Calculated properties

Calculations on the neutral N vacancy (site 8 of 16) in Si9Ge3N16 (P1) (28-atom cell, from the pure elements) with DFT (LDA) yield a formation energy of 6.01 eV.